Computed values

Task: estimate the DFT-r2SCAN result for orthorhombic ZnSnN2 in Pna21.
Answer: mean Bader charge (Zn) 1.12 e, mean Bader charge (Sn) 2.01 e and mean Bader charge (N) -1.57 e